Computed values

HISS gives V_O in a-In-Ga-Mg-O (In:Ga:Mg = 1:1:1) (site-averaged value) (remark: a learned potential made the glass; not checked against measurements) a lowest single-hop barrier, charge +2, vacancy moving of 0.68 eV.

RPBE on rescaled r²SCAN geometries predicts that a free-standing 0.59 nm diameter [110] nanowire of tantalum nitride (TaN) [Fm-3m] (8 atoms per unit cell, composition Ta4N4) has a g(EF), electronic density of states per atom at the Fermi level of 0.176 states/(eV atom).

transition-state theory on RPBE//r²SCAN+rVV10 predicts that the etch step CCl4(g) → CCl3 (on 1 Ag) + Cl (on 3 Ag) (CCl4 breaking its C-Cl bond) on clean Ag(111) (1.15 nm² supercell) (remark: not checked against measurements) has a log10 of the reaction rate per free site (s⁻¹) from the gas at 1 Torr and 25 °C of -10.6, a log10 of the reaction rate per free site (s⁻¹) from the gas at 1 Torr and 250 °C of -4.9 and a log10 of the reaction rate per free site (s⁻¹) from the gas at 1 Torr and 600 °C of -1.7.

CCSD(T)//ωB97X-D3(BJ) gives the gas-phase ion-pair formation e⁻ + GeHEt3 → GeEt3⁺ + H⁻ + e⁻ (remark: not checked against measurements) an Eth (thermochemical, 0 K) of 9.05 eV.

optB86b-vdW gives monolayer GaS on a polar monolayer of α-In2Se3-type Ga2Te3 (2×2 on √3×√3 cells, rotated by 30°, the polar layer strained to fit, as the polar layer's dipole switches from away from GaS to toward it) (remark: not checked against measurements; sensitive to the choice of valence shells) a ΔE of 0.61 meV Å⁻².

r²SCAN+rVV10//rev-vdW-DF2 gives the reaction ZrCpCl3* + Al* → ZrCpCl2* + AlCl* on Al-terminated D023-ZrAl3(110) (remark: the same calculation in rev-vdW-DF2 missed its lab check) an activation barrier with respect to the separately adsorbed reactants of 0.67 eV.

RPBE on r²SCAN geometries predicts that the recoil ejection of WH from the surface of tungsten (110) (clean starting surface, added hydrogen coverage 14.2 nm⁻²) (kick along the outward normal to the entire WH group with the ligands it shares with neighbours, 10 W–W, 2 W–H and 2 H–W surface bonds, W 1.10 Å beneath the top atom, cell area 0.85 nm², 0 K) (remark: the same calculation in r2SCAN missed its lab check on differences between elements' cohesive energies) has a neutral WH removal energy at frozen geometry of 9.50 eV.

CCSD(T) with measured sublimation enthalpies gives the reaction Ni(acac)2(g) + 6 (CH3)2NNH2(g) → Ni(s) + 3 C2H2(g) + 12 HCN(g) + 4 CO(g) + 22 H2(g) (acac: acetylacetonate) a heat of reaction at 298 K (ΔH) of 21.45 eV.

r²SCAN+rVV10 gives a bilayer of GaSe-type Ga2SSe (S-Ga-Ga-Se from the bottom) on PtSe2 sliding from AbC AbbA to AbC BccB stacking (bottom-up stacking notation, uppercase anions, strained into a commensurate 1×1 cell) (remark: not checked against measurements; the shear stress is rough) a peak interlayer shear stress (out of AbC AbbA stacking) of 347 MPa.

r²SCAN molecular dynamics predicts that one impact of a neutral 25 eV F atom on uncovered (-111) face of HfO2 in the monoclinic phase (normal incidence, impact line 0.80 Å from an O atom 1.2 Å below the top and 1.59 Å from a Hf atom 1.2 Å below the top, slab at 0 K) (remark: one trajectory, not a mean) has a total kinetic energy of the atoms remaining at the end of the 310 fs trajectory of 10.14 eV, a potential energy change at the end of the simulation (310 fs) of 7.58 eV and an energy dissipated by the damping representing the surrounding solid by the end of the 310 fs run of 7.28 eV.

rev-vdW-DF2 predicts that an ordered monolayer of the carboxylic acid C7H6O2 (R-COOH → RCOO* + H*, R = phenyl, H* on a surface anion) on adsorbate-free AlN(10-10) (packing density 3.24 molecules/nm², 1 per supercell) (remark: not checked against measurements) has a SAM formation energy per molecule vs the unfunctionalized surface and gas-phase precursor (negative if exothermic) of -4.83 eV and an energy change per unit area on reaction of the gas with the uncoated surface (negative if energy is released) of -15.6 eV/nm².

transition-state theory with Eckart tunneling on ωB97M-V//ωB97X-D3(BJ) predicts that the gas-phase abstraction Rh(EtCp)(CO)2 + NH2 → Rh(cyclo[C(CH2CH2)CHCHCHCH])(CO)2 + NH3 (remark: not checked against measurements) has a log10(k∞/cm³ molecule⁻¹ s⁻¹) at 100 °C of -17.6, a log10(k∞/cm³ molecule⁻¹ s⁻¹) at 200 °C of -16.9, a log10(k∞/cm³ molecule⁻¹ s⁻¹) at 300 °C of -16.4 and a log10(k∞/cm³ molecule⁻¹ s⁻¹) at 400 °C of -15.9.

optB88-vdW//rev-vdW-DF2 predicts that CH3CH2OH* → CH2CH2OH* + H* on Ru(0001) precovered with 1.3 dmpd nm⁻² (1.59 nm² cell, dmpd: 2,4-dimethylpentadienyl) (remark: the same calculation in rev-vdW-DF2 missed its lab check on clean surfaces' barriers; any barrier to entering the layer is left out) has a saddle-point energy with respect to the gaseous reactant of -0.01 eV.

ωB97M-V/SMD//B3LYP-D4 predicts that the aqueous-phase hydrolysis of the In-P linkage by water in the In(OH)2(H2O)-PH2 cluster representing InP (hydrolytic cleavage in neat water with 3 additional explicit waters) (remark: this method missed its lab check; the metal has fewer neighbors than in many solids, so may react far more easily than its film; the metal may hold too few waters; ωB97M-V's barriers on metals are below measured ones) has a gas-phase electronic component of the free-energy barrier at 25 °C of 144.3 kJ/mol, a continuum solvation component of the Gibbs free energy barrier at 25 °C of -32.8 kJ/mol, a ZPE part of the Gibbs barrier (25 °C) of -15.3 kJ/mol, a thermal enthalpy contribution to ΔG‡ at 25 °C of -2.0 kJ/mol and a -TΔS term in the Gibbs free energy barrier at 25 °C of 2.6 kJ/mol.

harmonic transition-state theory on rev-vdW-DF2 predicts that the reaction Ti(cyclo[CCHCHCHCH])* → Ti* + cyclo[CCHCHCHCH]* on Si/Ti-terminated C54-TiSi2(131) (axes a < b < c) (remark: this method missed its lab check on barriers; DFT didn't follow the whole path) has a lg(k_fwd/s⁻¹) at 200 °C of -6.2, a lg(k_fwd/s⁻¹) at 300 °C of -2.8, a lg(k_fwd/s⁻¹) at 400 °C of -0.4 and a log10(k_rev/s⁻¹) at 300 °C, per site at unit coverages of 1.7.

r²SCAN on HSE06 geometries predicts that substitutional Be on the Si site (Be_Si) in 3C-SiC (3C polytype, charge 0, spin 1, about C2v symmetry, nucleus: C with 4 Si at 1.89 to 1.90 Å, 3.0 Å from the atom with the most spin, mean of 4 alike) has a net unpaired spin inside the atomic Voronoi polyhedron of 0.048 electrons.

r²SCAN gives silver diffusion along the CSL heterointerface of Rh(111) and Al-terminated α-phase Al2O3(0001) (3:1 coincidence cell, rotation angle 30°, Al2O3 strained by -2.2% and -2.2%) (remark: this method missed its lab check; an idealized interface; the cell's two interfaces act on each other across the thin layer) a relative stability of substitutional Ag (energy above the lowest-energy Ag state there) of 0.00 eV and an energy of the Ag_Rh–v_Rh pair above the most favourable Ag configuration there of 0.30 eV.

r²SCAN predicts that α-Ga2O3 (R-3c) doped with Zr on 1.56% of the Ga sites (6.5×10²⁰ cm⁻³) (neutral dopants on a regular lattice, r2SCAN cell of the dopant-free crystal, SOC off) (remark: the same calculation in HSE06 missed its lab check) has a calculated Eg(doped) − Eg(undoped), taken between host-like band edges of 0.059 eV.

PBEsol predicts that perovskite-type CaTiO3 in which sodium replaces 1 of the calcium atoms and tantalum replaces 1 of the titanium atoms in 8 formula units (one SQS supercell relaxed to zero stress, P1 symmetry, pseudocubic a ≤ b ≤ c) (remark: the same calculation in r2SCAN+rVV10 missed its lab check; the perovskite cell's tilts and polarity may come from its cation order; the cell is polar, so this may be a frozen ferroelectric's response) has a soft-mode frequency along the a axis of 85 cm⁻¹, a soft-mode frequency along the b axis of 50 cm⁻¹, a frequency of the c-polarised soft phonon of 209 cm⁻¹, a relative contribution of the soft mode to the lattice dielectric constant along a of 0.30, a soft-mode dielectric strength normalised to the sum over all polar phonons (E ∥ b) of 0.73 and a fraction of the c-axis ionic permittivity due to the soft mode of 0.13.

binary-encounter-Bethe (BEB) theory on G0W0 levels//ωB97X-D3(BJ) predicts that gaseous PFBr2 (name: dibromofluorophosphine) (remark: not checked against measurements) has a total electron-impact ionization cross section at 100 eV of 11.8 Å², a total electron-impact ionization cross section at 200 eV of 9.16 Å², a total electron-impact ionization cross section at 500 eV of 5.29 Å² and a total electron-impact ionization cross section at 1000 eV of 3.19 Å².

rev-vdW-DF2 gives the band of the wag of SiH2 bonded to C and Si (mixed with the umbrella of SiH3 bonded to Si; one mode per cell) at the reacting site after the step Si2H6(g) → Si2H5* + H* (at the two atoms of one dimer (bare Si and bare C)) on clean Si(001)-(2×1) surface (2.4 nm² surface cell) (remark: not checked against measurements; the product may have lower forms) a per-cell infrared absorption intensity for light polarized normal to the surface of 19 km/mol.

HSE06 gives interstitial Cl in amorphous In-Ga-Zn-O with an In:Ga:Zn atomic ratio of 1:3:6 (at a site where it relaxes in charge state -1 to a chloride ion with one Cl–In bond of 2.55 Å and two Cl–Zn bonds of 2.58 and 2.64 Å, Fermi level at the CBM, relative to ½Cl2) (remark: a learned potential made the glass; not checked against measurements; one site in one model) an E_f (q = -1) of -1.43 eV.

RPBE//r²SCAN+rVV10 predicts that the reaction Sn(dmae)* + 3 F* → Sn vacancy + SnF3(dmae)(g) (dmae = 2-dimethylaminoethoxide) at a top Sn atom (originally bonded to 6 F) on SnF4(001) (1.65 nm² cell) (remark: not checked against measurements) has an energy change on desorption of the etch product of 1.51 eV.

rev-vdW-DF2 gives the reaction Ir(MeCp)(cod)* → Ir(MeCp)* + cod* on Ir(111) precovered with 7.4 O per nm² (1.61 nm² cell, cod: 1,5-cyclooctadiene) (remark: this method missed its lab check on clean surfaces' barriers; DFT didn't follow the whole path) a saddle-point energy with respect to the gaseous reactant of 0.59 eV.